First-principles data

An O atom (bonded to 3 Ga at 1.84 to 1.97 Å) in a-InGaZnO (In:Ga:Zn = 2:3:1) (defect-free, melt-quenched sample 4) was studied in r2SCAN with semicore states (remark: such values missed their lab check; a learned potential made the glass), where its nuclear quadrupole coupling constant C_Q of ¹⁷O equals 5.29 MHz.

N on O's site next to Na on Mg's site in MgO [Fm-3m] (charge +1, spin 1/2, about Cs symmetry, nucleus: O with 1 N at 1.46 Å and 4 Mg at 2.01 to 2.26 Å, 1.46 Å from the atom with the most spin) was studied in hybrid DFT (HSE06) (remark: this charge is never the stable one), where its ¹⁷O principal hyperfine coupling constant (smallest in magnitude) equals 7.59 MHz, its ¹⁷O HFC principal value Aii (second largest in magnitude) equals 11.7 MHz, its ¹⁷O A-tensor eigenvalue of largest magnitude equals -55.4 MHz and its core contribution to the ¹⁷O Fermi contact term equals 15.1 MHz.

Within PBEsol ΔSCF on r2SCAN+rVV10 geometries, a C atom (in C2H7NSi; bonded to 3 H and N; one of 2 alike) of the adsorbed product of the step O-H* + O-SiH(NMe2)2* → (O)2SiH(NMe2)* + HNMe2 (earlier: SiH(NMe2)3 binds at O-H and loses NMe2 as HNMe2) on a-InGaZnO4 functionalized with OH at 6.9 groups/nm² (surface concentration Γ = 0.86 nm⁻²) (remark: not checked against measurements; one small patch, and a learned potential made the glass; the surface is metastable, as it has a lower form; the product may have lower forms) is found to have a C 1s core-electron binding energy shift (ΔCEBE) from C attached to 3 H and one N in gaseous (Me2N)3SiH of -0.74 eV.

Within RPBE//r2SCAN+rVV10, a neutral Y atom on Ga's site in GaN (000-1) face covered with adsorbed hydrogen (three-quarters of the surface atoms H-terminated, A = 1.05 nm² per cell) (remark: r2SCAN+rVV10 missed its lab check; includes a rearrangement of the surface) is found to have a segregation energy from the sixth to the fourth atomic layer, negative if favourable of -0.15 eV.

An O atom (bonded to 2 In and 2 Ga at 1.88 to 2.36 Å) in amorphous In-Ga oxide (In:Ga = 1:1) (defect-free, quenched sample 6) was studied in LAK on r2SCAN geometries (remark: such values missed their lab check; a learned potential made the glass), where its nuclear quadrupole coupling constant C_Q of ¹⁷O equals 2.79 MHz.

Within r2SCAN+rVV10, the etch step (*Ge)(*GeF)GeF2 + HF(g) → (*GeF)GeF3 + *GeH (HF breaking the Ge-Ge back bond; once the site has reacted with 1 F2) on (110)-oriented germanium in which every top surface atom carries one F atom (lateral cell size: 1.36 nm²) (remark: its k-points omit Γ, so the gap may be too wide) is found to have an energy of the highest occupied state of the initial slab, referenced to vacuum of -7.65 eV and a pre-reaction lowest unoccupied energy level of the slab with respect to vacuum of -5.65 eV.

Within r2SCAN ΔSCF, a Zn atom (neighbours O at 2.01, 2.03 and 2.07 Å; H at 1.73 Å; nearest metal Zn at 3.06 Å; 1.73 Å from the defect) at an O vacancy holding one H (charge -1; as H on metal; the missing O was bonded to 1 In and 2 Zn; nearest metals Zn at 1.7 Å, In at 1.9 Å, Zn at 2.0 Å, Zn at 3.1 Å and Zn at 3.4 Å) in amorphous indium-zinc oxide (1:1 In:Zn) (remark: not checked against measurements; a learned potential made the glass; it may ionize in a larger cell; metals trap two of the electrons, and in HSE06 such forms are almost never as stable as charge +1; without the cell's charged background, about 0.2 eV higher per unit of positive charge) is found to have a Zn 2p core-level binding energy shift relative to the Zn average in the defect-free film of 0.24 eV.

Within RPBE, C on S's site next to Se on S's site in 2H-MoS2 [P63/mmc] (2H polytype, at the measured lattice, charge 0, C3v symmetry, local vibrational mode: the 2nd highest of 3) is found to have a harmonic frequency ω of 583 cm^-1.

Within PBEsol on rescaled r2SCAN geometries, a free-standing 0.8 nm diameter [110] nanowire of Pt2Si [I4/mmm] (18 atoms per repeat, as Pt12Si6) (remark: this method missed its lab check on elements' work functions) is found to have a work function Φ of 5.02 eV.

Within PBEsol on HSE06 geometries, interstitial H (charge -1; 0.1 Å into the Si0.75Ge0.25 from the interface; nearest its centre are H at 0.0 Å, Si at 1.5 Å and O at 2.3 Å) in a stack of SiO2 on Si0.75Ge0.25(110) strained to Si (remark: atoms' shifts narrowly missed their lab check; one small model of the interface) is found to have an initial-state ΔBE(Si 2p) due to the defect (avg. of 2 atoms, lower ΔBE of 2 site types 3.7 Å from defect center) of -0.33 eV, a defect-induced initial-state Si 2p binding-energy shift for one atom 3.7 Å from the defect center (higher-valued of 2 site types at that distance) of -0.20 eV and a change in initial-state O 1s binding energy caused by the defect at one atom 3.7 Å from its centre of -0.30 eV.

Within hybrid DFT (HSE06), Si on Ga's site next to Si on Ga's site in zinc-blende GaP [F-43m] (charge +1, spin 1/2, about C2v symmetry, nucleus: Ga with 4 P at 2.35 to 2.37 Å, 7.66 Å from the atom with the most spin, mean of 2 alike) is found to have a net unpaired spin inside the atomic Voronoi polyhedron of 0.015 electrons, a s-projected spin magnetization within the atom's PAW sphere of 0.005 electrons, a Np↑ − Np↓ in the atom's PAW sphere of 0.005 electrons and an atomic d spin population ρd (PAW sphere) of 0.002 electrons.

The recoil ejection of HfF from the surface of reconstructed clean m-HfO2(001) surface, subsequently with O exchanged for 2 F (11.4 per nm²) (collective outward-normal kick to HfF including bridging ligands, 2 Hf-O, 4 Hf-F and 1 F-Hf surface bonds, Hf 1.22 Å below the highest atom, 1.06 nm² cell, 0 K) was studied in HSE06 on r2SCAN geometries (remark: not checked against measurements), where its energy to remove a neutral HfF fragment to infinity without any relaxation equals 22.44 eV.

the gas-phase insertion CuI + SiCl2 → Cu(SiCl2I) was studied in transition-state theory with Eckart tunneling on CCSD(T)//ωB97X-D3(BJ) (remark: the same calculation in ωB97M-V missed its lab check on rates; in ωB97M-V at 300 °C it's limited by collisions, so only an upper bound; overstated, as the saddle lies below the reactants; may be far slower at low pressure; its basis overbinds saddles with such heavy atoms, so the barrier is probably too low), where its log10 k at 100 °C (high-pressure limit, k in cm³ molecule⁻¹ s⁻¹) equals -9.6, its log10 k at 200 °C (high-pressure limit, k in cm³ molecule⁻¹ s⁻¹) equals -9.5, its log10 k at 300 °C (high-pressure limit, k in cm³ molecule⁻¹ s⁻¹) equals -9.5 and its log10 k at 400 °C (high-pressure limit, k in cm³ molecule⁻¹ s⁻¹) equals -9.4.

Within PBEsol on r2SCAN geometries, In migration by the vacancy mechanism in RuTi [Pm-3m] (on Ti's site, paired with a vacancy of Ti) (remark: the same calculation in r2SCAN missed its lab check; an upper bound) is found to have a diffusion activation energy at constant vacancy concentration of 2.76 eV.

A Zn atom (bonded to 4 O at 1.88 to 1.99 Å) in a-InGaZnO (In:Ga:Zn = 5:1:3) (defect-free, melt-quenched sample 5) was studied in LAK on r2SCAN geometries (remark: such values missed their lab check; a learned potential made the glass), where its C_Q (e²qQ/h) of ⁶⁷Zn equals -18.9 MHz.

Within DFT (PBEsol), Al-for-Ti substitution in the TiN(001)/a-ZrO2/TiN(001) stack (excess O: 5.2 nm⁻²) (outermost electrode layer at interface 1, site coordinated by 5 N + 1 O, 8.6×10¹³ cm⁻²) (remark: one site in one model; another form of the defect shifts it differently; only its sign was checked against measurements) is found to have a change in n-type Schottky barrier height, ΔSBH_n (positive with rising EWF) of 0.04 eV.

A vacancy–B defect pair (VC–BC) in 4H-SiC (on two quasi-cubic C lattice sites, total spin moment 0 μB in the +1 charge state and 1 μB in the 0 charge state) was studied in HSE06 + one-dimensional multiphonon theory (remark: such values missed their lab check badly, and real capture can be far faster), where its direct multiphonon hole capture cross-section at room temperature, charge state 0 equals 1.9e-20 cm², its direct multiphonon hole capture cross-section at 150 K, charge state 0 equals 4.5e-21 cm², its direct multiphonon hole capture cross-section at 450 K, charge state 0 equals 9.6e-20 cm², its Cp (300 K, direct multiphonon capture, defect charge q = 0 before capture) equals 1.8e-13 cm³/s and its Ea of the hole-capture cross-section σp(T) around 300 K (initial charge state q = 0) equals 0.09 eV.

Within optB86b-vdW on r2SCAN geometries, vacancy-assisted vanadium migration in tetragonal TiAl3 [No. 139] (from substitutional V on the Al sublattice plus an Al vacancy, the most stable pair having V on an Ti site) (remark: not checked against measurements; a lower, disordered structure isn't counted; the host rearranges differently round the pair and the lone vacancy) is found to have a solute–vacancy binding energy (positive = attractive) of 0.25 eV.

A free-standing 0.58 nm diameter [100] nanowire of PtAl2 [Fm-3m] (9 atoms per repeat, as Al6Pt3) was studied in DFT (r2SCAN) (remark: not checked against measurements), where its per-atom excess energy E_exc vs. bulk (0 K) equals 1.253 eV/atom and its excess energy per unit nominal surface area at 0 K equals 1.69 J/m².

A Si atom (bonded to 3 H and N) of intact adsorbed SiH3(NiPr2) on clean (101) face of TiO2 in the anatase structure (surface concentration Γ = 0.86 nm⁻²) was studied in r2SCAN on r2SCAN+rVV10 geometries, where its ground-state partial charge on Si from Bader analysis equals 2.75 e, its atoms-in-molecules (AIM) charge on Si with the core vacancy present and its charge counted equals 2.12 e and its ΔN_Bader of the adsorbate (core-hole state minus ground state, overestimates charge transfer) equals 0.11.

Within DFT (PBEsol), lanthanum-doped HfO2, monoclinic P21/c polymorph, 6.25% cation-site substitution, 1.56% of O sites vacant as compensation (Hf30La2O63 SQS supercell, one configuration, matched to the polar phase's (001) plane at +2% biaxial strain, own lowest-energy orientation) (remark: not checked against measurements) is found to have a ΔE relative to the polar Pca2_1 film of -58.7 meV per formula unit.

Within r2SCAN with HSE06 band edges, an Er substitutional on Zr (ErZr) in HfZrO4 [No. 4] (ordered alloy) (remark: this method missed its lab check) is found to have a q_max (stable charge states) of 1 e and a lowest stable defect charge state of -1 e.

Within hybrid DFT (HSE06), F on O's site next to Fe on Ga's site in beta-Ga2O3 [C2/m] (charge 0, spin 2, on the O site with 3 Ga at a mean 1.91 Å and the Ga site with 6 O at a mean 2.00 Å, about C1 symmetry, nucleus: Ga with 4 O at 1.82 to 1.87 Å, 3.3 Å from the atom with the most spin) is found to have a ⁶⁹Ga quadrupolar coupling constant CQ of 17.9 MHz, a η of 0.17, a net unpaired spin inside the atomic Voronoi polyhedron of 0.004 electrons, a s-projected spin magnetization within the atom's PAW sphere of 0.002 electrons, a Np↑ − Np↓ in the atom's PAW sphere of 0.002 electrons and an atomic d spin population ρd (PAW sphere) of 0.001 electrons.

the reaction Si2Cl6* → SiCl2SiCl3* + Cl* on Si-terminated TaSi2(10-12) precovered with 6.5 CH3 per nm² (1.53 nm² cell) was studied in RPBE//rev-vdW-DF2 (remark: the surface itself rearranges; the barrier may be too low, as DFT didn't follow the whole path), where its transition-state energy relative to the gas-phase reactant equals 1.45 eV.

Within r2SCAN+rVV10 + SOC, Cl on an outer S site in free-standing monolayer TiS3 (remark: such values missed their lab check) is found to have a donor level (+/0) above Ev of 0.17 eV, a donor level (+/0) below Ec of 0.35 eV and a (+1/0) transition level referenced to vacuum of -5.41 eV.

The band of the antisymmetric C-H stretch of CH3 bonded to Pt (4 modes per cell) at the reacting site after the step Pt(MeCp)Me3 → Pt(MeCp)Me2* + Me* on clean Ir(111) (slab model with a cell area of 1.0 nm²) was studied in r2SCAN+rVV10 (remark: such values missed their lab check in r2SCAN+rVV10; other bonds also changed, which the equation doesn't show; the product may have lower forms), where its intensity-weighted ⟨ν̃_harm⟩ equals 3103 cm^-1, its anharmonic wavenumber estimated from a Morse potential equals 2971 cm^-1 and its harmonic wavenumber ν̃ of the deuterated analogue (D instead of H) equals 2300 cm^-1.

the third transition state in the aqueous cleavage of the Ge-O bond of Ge(OH)3-OSiH3 (a cluster model of SiGe's oxide) by HF (1 further explicit water, etchant at 1 mol/L, associative path; at this point: Ge-O breaks) was studied in B3LYP-D4/C-PCM, where its Ge-O bond distance (bond to the leaving group) equals 2.627 Å and its imaginary frequency magnitude equals 90 cm^-1.

N atom adsorbed on Mo(110) at a CO precoverage of 10.7 nm⁻² (periodic surface cell of 1.12 square nanometres) was studied in optB88-vdW//rev-vdW-DF2 (remark: the same calculation in rev-vdW-DF2 missed its lab check on clean surfaces), where its formation energy w.r.t. NH3(g) + H2(g) equals -0.03 eV and its change in adsorption energy relative to the clean surface (positive = weaker binding) equals 0.98 eV.

Within r2SCAN+rVV10//rev-vdW-DF2, the reaction Ru(CH2CHCHCH2)(PhEt)* → Ru(CH2CHCHCH)(PhEt)* + H* on Ru(10-15) precovered with 11.8 H per nm² (1.69 nm² cell, PhEt: ethylbenzene) (remark: the same calculation in rev-vdW-DF2 missed its lab check on clean surfaces' barriers; the barrier may be too low, as DFT didn't follow the whole path; it binds differently on the clean surface) is found to have a ΔΔE_TS (covered − clean, each vs. gas phase) of 1.49 eV.

Within DD-PBE0 on HSE06 geometries, a Zn–N defect pair (ZnAl–NO) in sapphire (Al2O3) (charge 0, spin 1, about C1 symmetry, nucleus: O with 4 Al at 1.85 to 2.03 Å, 2.7 Å from the atom with the most spin) is found to have an isotropic ¹⁷O hyperfine constant A_iso of -5.90 MHz, an anisotropic part b of the ¹⁷O hyperfine interaction (A∥ = a_iso + 2b) of -3.61 MHz, a ¹⁷O quadrupolar coupling constant CQ of 2.22 MHz and a net unpaired spin inside the atomic Voronoi polyhedron of 0.037 electrons.

Fe on In's site in zinc-blende InP [F-43m] (in its lowest form at each charge) was studied in hybrid DFT (HSE06), where its defect relaxation volume for q = 0 equals -12.0 Å³, its slope of the defect formation energy versus biaxial strain in the (001) plane (tensile positive) for charge state 0 equals 48 meV/% and its ∂E_form/∂ε for [110] uniaxial loading with free lateral relaxation, tensile strain positive, charge 0 equals 24 meV/%.

Those unreacted N-H bonds that were held in place (8 per cell) around the step O-H* + Hf(NMe2)4 → O-Hf(NMe2)3* + HNMe2 on (0001) surface of β-Si3N4 bearing 6.0 OH and 6.0 NH per square nanometer (slab model with a cell area of 1.5 nm²) was studied in finite-field PBEsol (remark: not checked against measurements; the product may have lower forms; each bond is taken as a local mode), where its integrated molar absorption coefficient summed over their IR stretching bands (after the step, field normal to the surface) equals 112 km/mol.